Calculated properties

| Crystal | Symmetry | Case | Functional | Remark | Result | experiment |
|---|---|---|---|---|---|---|
| NbSn3S7Se | P3m1 | - | PBEsol | doubtful | near-Fermi-level density of states (DOS, window half-width ≈ 0.4 eV) 0.351 states/eV per atom | - |
| Ba3TiO5 | I4/mcm | - | MACE-MPA-0 (machine-learned potential) | - | E_form -3.0 eV atom⁻¹ | - |
| hexagonal Ge2Sb2Te5 | P-3m1 | uniaxially strained by +2% along [1-100], zero transverse strain | PBE0@PBE | - | theoretical direct gap Eg,dir 1.024 eV | unstrained Ge2Sb2Te5 (hexagonal, P-3m1): optical gap = 0.5 eV |
| AlWMoNi | F-43m | - | MACE-MPA-0 (machine-learned potential) | - | E_form 0.0 eV atom⁻¹ | - |
| monoclinic TiWO5 | Cc | (100)-plane biaxial strain: +0.8% | PBE | - | effective mass of electrons 1.42 m_e | - |
| argutite (GeO2) | - | (110)-plane biaxial strain: +2.25% | MACE-MPA-0 (machine-learned potential) | without LO-TO splitting | highest Γ-point phonon frequency 744 cm-1 | unstrained GeO2 (rutile, P42/mnm): highest zone-centre phonon = 870 cm⁻¹ (single crystal, B2g, Raman) |
| monoclinic IrNi3GeSi3 | Pm | - | PET-OMat-S (machine-learned potential) | - | atomic volume 13 A^3/atom | - |
| KMgAs | P4/nmm | +3% biaxial strain in the (100) plane | PBE | - | E_strain 8.570 meV/atom; direction-averaged in-plane stress σip (positive for tension) 1.565 GPa | - |
| tetragonal PtAl5 | P4/mmm | constrained to the NiAl5 lattice | PBE | - | (ρλ)_c 13.67 10⁻¹⁶ Ω m² | - |
| PbSnSTe | P4/mmm | - | PET-OMat-S (machine-learned potential) | - | minimum optical phonon frequency ω_min at the Γ point (imaginary modes negative) -125.4 cm-1 | - |
| trigonal In2GaP2Bi | P3m1 | (0001)-plane biaxial strain: -0.5% | LDA | - | theoretical band gap 0.0 eV | - |
| cubic Li2AuSn | F-43m | - | LDA | - | minimum optical phonon frequency ω_min at the Γ point (imaginary modes negative) 122.2 cm-1 | - |
| Ti3NbN4 | I4/mmm | +1% biaxial strain in the (110) plane | PBE | - | near-Fermi-level density of states (DOS, window half-width ≈ 0.2 eV) 0.455 states/eV per atom; E_strain 3.037 meV/atom; direction-averaged in-plane stress σip (positive for tension) 5.473 GPa | - |
| monoclinic Ti2PtPdSi4 | Pm | (100)-plane biaxial strain: -3.6% | WC | - | atomic volume 15 A^3/atom | - |
| tetragonal Mn3BN3 | P4/mmm | - | PBEsol | - | atomic volume 8 A^3/atom | - |
| Y2PtZn | P4/mmm | - | PBEsol | - | E_form -0.8 eV atom⁻¹ | - |
| ZnSe | Fm-3m | - | PBEsol | - | compression modulus 83 GPa | ZnSe (zincblende, F-43m): bulk modulus = 62.4 GPa |
| rhombohedral SbFeO3 | R3c | (0001)-plane biaxial strain: +0.5% | revTPSS | - | theoretical band gap 1.2 eV | - |
| CaHfPd4P4 | C2/m | - | r2SCAN | - | atomic volume 17 A^3/atom | - |
| tetragonal ordered Zr0.5Ti0.5O2 | I-4m2 | (001)-plane biaxial strain: -3% | PBEsol | - | E_strain 18.97 meV/atom; direction-averaged in-plane stress σip (positive for tension) -7.810 GPa | - |
| cubic CsSnBr3 | - | - | GW (G0W0@PBE) | - | theoretical direct gap Eg,dir 0.963 eV | - |
| cubic TiSiO4 | F-43m | - | PBE | doubtful | harmonic mean of the directional hole effective masses 1.676 m_e | - |
| trigonal Cs2TiWCl6 | P-3m1 | - | r2SCAN | doubtful: it includes the strain energy of another functional's geometry | E_form -1.5 eV atom⁻¹ | - |
| hexagonal ErSi2 | P6/mmm | +2% uniaxial strain parallel to [0001] | WC | doubtful | near-Fermi-level density of states (DOS, window half-width ≈ 0.2 eV) 4.803 states/eV per atom; average band velocity magnitude at EF 0.540 10⁵ m/s | - |
| orthorhombic W2SnGeO8 | Cmm2 | - | LDA | doubtful: it includes the strain energy of another functional's geometry | E_form -2.2 eV atom⁻¹ | - |
| tetragonal TiO2 | P42/nmc | constrained to the HfO2 lattice | HSE06 | - | theoretical direct gap Eg,dir 3.607 eV | unstrained TiO2 (anatase, I41/amd): smallest direct gap = 3.5 eV |
| SnGe4Te5 | Cm | - | HSE06@PBE | - | theoretical direct gap Eg,dir 0.784 eV | - |
| Mn3CoNi4 | Cmmm | +1.6% biaxial strain in the (001) plane | vdW-DF | - | near-Fermi-level density of states (DOS, window half-width ≈ 0.2 eV) 0.840 states/eV per atom; spin polarisation near the Fermi level -40.97 %; highest spin magnetic moment among all atomic sites 3.418 Bohr magnetons | - |
| tetragonal ordered Zr0.25Ti0.75O2 | P-4m2 | - | PET-MAD-S 1.6 (machine-learned potential) | - | atomic volume 12 A^3/atom | - |
| anti-Ruddlesden-Popper Ba4Sb2O | I4/mmm | +3% uniaxial strain parallel to [110] | MACE-MPA-0 (machine-learned potential) | - | E_strain 5.155 meV/atom; σ (uniaxial, tension positive) 1.458 GPa | - |
| tetragonal KAlTe2 | I4/mcm | (001)-plane biaxial strain: +2% | BLYP+D3 | - | theoretical band gap 1.8 eV | - |
| tetragonal Bi2ScTiO6 | I4/m | - | PBE | - | E_form -2.1 eV atom⁻¹ | - |